First-principles data

Calculations on orthorhombic W-Rh compound WRh [Pmma] with DFT-r2SCAN yield a centroid of the occupied rhodium d states of -3.27 eV.